Simulation summary

Formula, Symmetry, System, Method, Remark, Principal ¹⁷O hyperfine value (smallest in size) [MHz], Principal ¹⁷O hyperfine value (middle in size) [MHz], Principal ¹⁷O hyperfine value (largest in size) [MHz], Core-polarization part of the isotropic ¹⁷O hyperfine coupling [MHz]
β-Ga2O3, C2/m, "F on O's site next to Fe on Ga's site, charge +1, spin 5/2, on the O site with 3 Ga at a mean 1.91 Å and the Ga site with 6 O at a mean 2.00 Å, about C1 symmetry, nucleus: O with 3 Ga at 1.89 to 2.05 Å and 1 Fe at 2.10 Å, 2.1 Å from the atom with the most spin", HSE06, -, -6.56, -7.10, -14.1, 1.92
monoclinic hafnia, "P2_1/c, monoclinic", "W_{Hf}-Lu_{Hf}, charge 0, spin 1/2, about C1 symmetry, nucleus: O with 1 W at 1.92 Å, 1 Hf at 2.10 Å and 1 Lu at 2.32 Å, 1.92 Å from the atom with the most spin", HSE06, -, 6.42, 8.85, -13.8, 3.26
α-Al2O3, R-3c, "Hf on Al's site next to Si on Al's site, charge +1, spin 1/2, about C3 symmetry, nucleus: O with 4 Al at 1.86 to 1.98 Å, 4.95 Å from the atom with the most spin, mean of 3 alike", HSE06, this charge is never the stable one, -2.32, -2.37, -4.52, 0.45
monoclinic zirconium dioxide, "P2_1/c, monoclinic", "Mg_{Zr}-C_{O}, charge -1, spin 1/2, on the O site with 3 Zr at a mean 2.09 Å, about C1 symmetry, nucleus: O with 4 Zr at 2.05 to 2.28 Å, 2.59 Å from the atom with the most spin", HSE06, this charge is never the stable one, -9.63, -9.76, -18.9, 2.02
low quartz (silica), -, "Na_{i}-N_{O}, charge +1, spin 1/2, about C1 symmetry, nucleus: O with 2 Si at 1.60 to 1.62 Å, 2.68 Å from the atom with the most spin", HSE06, -, 4.65, 4.66, -16.4, 5.62
ordered Hf0.5Zr0.5O2, "Pc, monoclinic", "F_{O}-F_{O}, polar orthorhombic phase, Hf and Zr in alternate (001) planes, charge +1, spin 1/2, on the O site with 1 Hf and 2 Zr at a mean 2.11 Å and the O site with 2 Hf and 1 Zr at a mean 2.11 Å, about C1 symmetry, nucleus: O with 2 Hf at 2.02 to 2.15 Å and 1 Zr at 2.14 Å, 3.52 Å from the atom with the most spin", HSE06, this charge is never the stable one, -14.5, -14.6, -21.8, 1.51